formula & symmetry & functional & result \\
\hline
Na2FrSbS4 & I-42m & r2SCAN+rVV10 & average net Bader charge per Fr atom 0.81 e; average net Bader charge per Na atom 0.86 e; average net Bader charge per Sb atom 1.69 e; average net Bader charge per S atom -1.06 e \\
Rb2Na3InBr6 & C2/m & r2SCAN+rVV10 & average net Bader charge per Rb atom 0.82 e; average net Bader charge per Na atom 0.88 e; average net Bader charge per In atom 0.70 e; average net Bader charge per Br atom -0.83 e \\
Tl4Cs9O3 & I23 & r2SCAN meta-GGA & average net Bader charge per Cs atom 0.70 e; average net Bader charge per Tl atom -0.49 e; average net Bader charge per O atom -1.46 e \\
Rb2GeBr6 & Fm-3m & r2SCAN+rVV10 & average net Bader charge per Rb atom 0.86 e; average net Bader charge per Ge atom 1.50 e; average net Bader charge per Br atom -0.54 e \\
C20H14CuO10 & P-1 & r2SCAN+rVV10 & average net Bader charge per Cu atom 1.32 e; average net Bader charge per H atom 0.26 e; average net Bader charge per C atom 0.36 e; average net Bader charge per O atom -1.22 e \\
In3Ag2Ca & Immm & r2SCAN meta-GGA & average net Bader charge per Ca atom 1.38 e; average net Bader charge per Ag atom -0.70 e; average net Bader charge per In atom 0.00 e \\
Ba11P10 & I4/mmm & r2SCAN+rVV10 & average net Bader charge per Ba atom 1.27 e; average net Bader charge per P atom -1.39 e \\
Al13Mg16 & R3m & r2SCAN meta-GGA & average net Bader charge per Mg atom 1.38 e; average net Bader charge per Al atom -1.70 e \\
Ga2Al & C2/m & r2SCAN meta-GGA & average net Bader charge per Ga atom -0.30 e; average net Bader charge per Al atom 0.61 e \\
Pd9Zr2Hf & P4/mmm & r2SCAN meta-GGA & average net Bader charge per Hf atom 1.85 e; average net Bader charge per Zr atom 1.81 e; average net Bader charge per Pd atom -0.61 e \\
NiLaSb & I41md & r2SCAN meta-GGA & average net Bader charge per La atom 1.53 e; average net Bader charge per Ni atom -0.58 e; average net Bader charge per Sb atom -0.95 e \\
Ta3PdS6 & P63/mcm & r2SCAN meta-GGA & average net Bader charge per Pd atom 0.43 e; average net Bader charge per Ta atom 1.76 e; average net Bader charge per S atom -0.95 e \\
CrMn3Li3O8 & C2/m & r2SCAN+U & average net Bader charge per Li atom 0.91 e; average net Bader charge per Mn atom 1.85 e; average net Bader charge per Cr atom 1.80 e; average net Bader charge per O atom -1.26 e \\
PdSr2Sb3 & Pmm2 & r2SCAN+rVV10 & average net Bader charge per Sr atom 1.43 e; average net Bader charge per Pd atom -0.79 e; average net Bader charge per Sb atom -0.69 e \\
BiAlMg14 & Amm2 & r2SCAN meta-GGA & average net Bader charge per Al atom -2.65 e; average net Bader charge per Bi atom -2.22 e \\
Zr3PdPt2Zn2In & Amm2 & r2SCAN meta-GGA & average net Bader charge per Zr atom 1.72 e; average net Bader charge per Pd atom -1.15 e; average net Bader charge per Pt atom -1.96 e; average net Bader charge per Zn atom -0.05 e; average net Bader charge per In atom 0.01 e \\
YPd2Au4 & I4/mmm & r2SCAN meta-GGA & average net Bader charge per Y atom 1.92 e; average net Bader charge per Pd atom -0.03 e; average net Bader charge per Au atom -0.47 e \\
CaLa2Ag9 & R-3m & r2SCAN meta-GGA & average net Bader charge per Ca atom 1.45 e; average net Bader charge per La atom 1.29 e; average net Bader charge per Ag atom -0.45 e \\
Li2PbI4 & C2/m & r2SCAN+rVV10 & average net Bader charge per Li atom 0.90 e; average net Bader charge per Pb atom 1.02 e; average net Bader charge per I atom -0.71 e \\
DyMnSi & Pnma & r2SCAN meta-GGA & average net Bader charge per Dy atom 1.44 e; average net Bader charge per Mn atom 0.17 e; average net Bader charge per Si atom -1.60 e \\
Ce3PrPm2N6 & C2/m & r2SCAN meta-GGA & average net Bader charge per Ce atom 1.83 e; average net Bader charge per Pr atom 1.73 e; average net Bader charge per Pm atom 1.76 e; average net Bader charge per N atom -1.79 e \\
Ga3La4 & R-3 & r2SCAN meta-GGA & average net Bader charge per La atom 1.06 e; average net Bader charge per Ga atom -1.41 e \\
gamma-Si3N4 & - & r2SCAN meta-GGA & average net Bader charge per Si atom 3.19 e; average net Bader charge per N atom -2.39 e \\
Ir3NiGe4 & Pm & r2SCAN meta-GGA & average net Bader charge per Ni atom -0.01 e; average net Bader charge per Ir atom -0.67 e; average net Bader charge per Ge atom 0.50 e \\